Within GGA-PBE, Cs<sub>2</sub>InBiBrCl<sub>5</sub> [I4mm, no. 107] (-2.25% strain applied along the [001] axis) is found to have a unit-cell edge length a of 8.136 Å, a cell parameter along the c axis of 11.56 Å, a density ρ of 3.675 g/cm^3, a mean NN distance of 2.982 Å, a minimum first-shell distance around Bi of 2.723 Å and a longest Bi–X distance (X = first-shell neighbor) of 2.863 Å.
sodium nickel rhodium fluoride (NaNiRhF<sub>6</sub>) [P4<sub>2</sub>nm, no. 102] was studied in PBE+U, where its unit-cell edge length a equals 4.860 Å and its cell parameter along the c axis equals 9.615 Å.
A sheet of PdTa<sub>2</sub>S<sub>3</sub>Se<sub>3</sub> (uniaxial ΔL/L<sub>0</sub> = +2.4% along the in-plane direction orthogonal to a shortest lattice vector) was studied in GGA-PBE, where its unit-cell edge length a equals 3.321 Å, its unit-cell parameter b equals 19.14 Å, its mean NN distance equals 2.471 Å, its thickness excluding van der Waals radii equals 3.720 Å, its minimum first-shell distance around Se equals 2.489 Å and its longest Se–X distance (X = first-shell neighbor) equals 3.371 Å.
Within GGA-PBE, GeSnO<sub>4</sub> [Cmmm, no. 65] is found to have a unit-cell edge length a of 6.524 Å, a unit-cell parameter b of 6.637 Å, a cell parameter along the c axis of 3.077 Å, a density ρ of 6.365 g/cm^3 and a mean NN distance of 1.952 Å.
Within GGA-PBEsol, the La-Ir-Ag compound La<sub>3</sub>Ir<sub>8</sub>Ag [R3m, no. 160] (ε<sub>biax</sub> = +1.5% in the (0001) plane) is found to have a unit-cell edge length a of 5.439 Å, a cell parameter along the c axis of 26.06 Å, a density ρ of 15.39 g/cm^3, a mean NN distance of 2.777 Å, a minimum first-shell distance around La of 3.087 Å and a longest La–X distance (X = first-shell neighbor) of 3.670 Å.
scandium tantalate [Cmc2<sub>1</sub>, no. 36] (+3% strain applied along the [010] axis) was studied in r²SCAN, where its unit-cell edge length a equals 3.687 Å, its unit-cell parameter b equals 16.11 Å, its cell parameter along the c axis equals 5.191 Å, its density ρ equals 6.245 g/cm^3, its mean NN distance equals 1.953 Å and its minimum first-shell distance around Sc equals 2.065 Å.
Within r²SCAN, LaZrNO<sub>2</sub> [Pmma, no. 51] is found to have a unit-cell edge length a of 5.995 Å, a unit-cell parameter b of 3.989 Å, a cell parameter along the c axis of 6.041 Å, a density ρ of 6.349 g/cm^3 and a mean NN distance of 2.157 Å.
indium copper oxide (InCu<sub>7</sub>O<sub>4</sub>) [C2/m, no. 12] (+1% strain applied along the [001] axis) was studied in GGA-PBE, where its unit-cell edge length a equals 6.382 Å, its unit-cell parameter b equals 6.033 Å, its cell parameter along the c axis equals 9.310 Å, its density ρ equals 5.859 g/cm^3, its mean NN distance equals 1.910 Å and its minimum first-shell distance around In equals 2.550 Å.